Crystal	Case	Theory	Remark	Result
hydroxylated (101) face of α-cristobalite (SiO₂) bearing 4.9 Q³ silanols per nm²	etch step (*NH)SiF2(CH3) + HF(g) + H2O(g) → *NH2 + H2O(g) + SiF3(CH3)(g) (HF breaking the last Si-N back bond, with H2O as the proton's relay), cell area 1.63 nm²	transition-state theory on HSE06-D3(BJ)//r2SCAN+rVV10 with a ωB97M-V cluster correction	r2SCAN+rVV10 missed its lab check on barriers; the products lie above the transition state	log10 of the rate constant of crossing the barrier in s⁻¹ (from the adsorbed state, 25 °C) 0.4; log10 of the rate constant of crossing the barrier in s⁻¹ (from the adsorbed state, 250 °C) 5.2; log10 of the rate constant of crossing the barrier in s⁻¹ (from the adsorbed state, 600 °C) 7.6
CH₃CH(CH₃)OH* → CH₃CH(CH₃)O* + H* on Mo(110) precovered with 8.0 Cl/nm²	supercell area of 1.12 nm²	r2SCAN+rVV10//rev-vdW-DF2	the same calculation in rev-vdW-DF2 missed its lab check on clean surfaces' barriers	energy of the transition state less that on the clean surface, both relative to the gas 1.01 eV